Simulation summary

According to HSE06 hybrid DFT, GaRhLi2 (space group No. 216) has a DOS within ~0.2 eV of E_F of 0.279 states/eV per atom and a Fermi-surface average of v_F of 9.229 10⁵ m/s.
At the MS0 level, CdAg2GeS2Te2 (space group No. 42) shows a DOS within ~0.2 eV of E_F of 0.059 states/eV per atom.
At the PBEsol+SOC level, AlNi7 (space group No. 139) shows a DOS within ~0.2 eV of E_F of 1.301 states/eV per atom, a largest single-site spin moment (m_max) of 0.462 Bohr magnetons and a maximum absolute local orbital moment of 0.038 Bohr magnetons.
At the LAK level, PdSi2 (space group No. 225) (constrained to the PdAl2 lattice) shows a DOS within ~0.2 eV of E_F of 0.309 states/eV per atom and a Fermi-surface average of v_F of 8.537 10⁵ m/s.
At the DFT-LDA level, InZnRh2 (space group No. 123) ((110) in-plane biaxial strain of +2%, no out-of-plane cell relaxation) shows a DOS within ~0.2 eV of E_F of 0.352 states/eV per atom and a Fermi-surface average of v_F of 5.678 10⁵ m/s.
At the DFT-LDA level, Zn2LaMg2 (space group No. 139) shows a DOS within ~0.2 eV of E_F of 0.882 states/eV per atom.
At the r2SCAN meta-GGA level, CuV2S4 (space group No. 44) shows a DOS within ~0.2 eV of E_F of 0.670 states/eV per atom.
According to HSE06 hybrid DFT, AlAg2 (space group I4/mmm) has a DOS within ~0.2 eV of E_F of 0.190 states/eV per atom and a Fermi-surface average of v_F of 13.45 10⁵ m/s.
At the optB86b-vdW level, Al4CuPtSc2 (space group No. 38) shows a DOS within ~0.2 eV of E_F of 0.311 states/eV per atom.
According to DFT (PBEsol), ZnRuTiHf (space group No. 139) has a DOS within ~0.2 eV of E_F of 0.397 states/eV per atom, an arithmetic mean of the Voigt and Reuss shear moduli of 73.38 GPa, a Hill-averaged Young's modulus of 191.2 GPa, a C11 of 283.0 GPa, a C12 of 109.5 GPa and a C13 of 124.2 GPa.
According to r2SCAN meta-GGA, WRu3 (space group Pmm2) has a DOS within ~0.2 eV of E_F of 0.826 states/eV per atom, a Fermi-surface average of v_F of 4.628 10⁵ m/s, an intraband plasma frequency ω_p (isotropic average) of 6.575 eV, a directionally averaged resistivity–mean free path product of 6.532 10⁻¹⁶ Ω m² and an energy per atom referenced to the P63/mmc structure of 41.32 meV atom⁻¹.
According to HSEsol+SOC, Zn2AuBaSi (space group No. 107) has a DOS within ~0.2 eV of E_F of 0.314 states/eV per atom.
According to HSE06 hybrid DFT, TaSi2C3 (space group No. 156) (uniaxial [0001] strain of +1%) has a DOS within ~0.2 eV of E_F of 0.270 states/eV per atom, an energy difference ΔE with respect to the unstrained lattice of 1.544 meV atom⁻¹ and a uniaxial stress (tension positive) of 4.163 GPa.
According to DFT (PBEsol), AgLiPd2Ti2 (space group No. 38) has a DOS within ~0.2 eV of E_F of 0.729 states/eV per atom.
At the mBEEF level, AlWO4 (space group No. 65) (ε_biax = +2.4% in the (010) plane) shows a DOS within ~0.2 eV of E_F of 0.175 states/eV per atom, an energy difference ΔE with respect to the unstrained lattice of 19.73 meV atom⁻¹ and an average of the two in-plane principal stresses (tension taken as positive) of 13.06 GPa.
At the r2SCAN meta-GGA level, Al3Mo4 (space group No. 139) shows a DOS within ~0.2 eV of E_F of 0.573 states/eV per atom.